DFT results

compound, case, theory, "zero-point vibrational energy correction to the overall reaction energy, separated reactants to separated products [eV]"
dimer-reconstructed Si(100)-(2×1) surface with each dimer atom capped by one F, "etch step (*Si)SiF3 + F2(g) → *SiF + SiF4(g) (F2 breaking the last Si-Si back bond; once the site has reacted with 2 F2; Ge in place of one of the site's Si neighbours), lateral cell area of 1.18 nm²", r2SCAN+rVV10, 0.06